Calculations on Ni on Al's site at the coherent twin boundary on (111) in Al3Sc (Pm-3m) (a mirror twin) with RPBE on rescaled r2SCAN geometries (VASP) (remark: not checked against measurements) yield an E_seg at the site nearest the fault plane, negative for binding of -0.141 eV.